Computed values

amorphous InGaZnO4 of low density (4.75 g/cm³), In atom (neighbours O at 2.08, 2.12, 2.19, 2.28, 2.37 and 2.37 Å; nearest metal Zn at 3.13 Å; 2.61 Å from the defect) at interstitial H (charge +1; as a hydroxyl; nearest metals In at 2.6 Å, In at 2.6 Å, Zn at 2.8 Å, In at 2.8 Å and Zn at 3.0 Å)
functional: r²SCAN ΔSCF
remark: not checked against measurements; a learned potential made the glass; without the cell's charged background, about 0.2 eV higher per unit of positive charge
In 3d XPS binding energy shift vs. the mean over In atoms in the defect-free film: 0.46 eV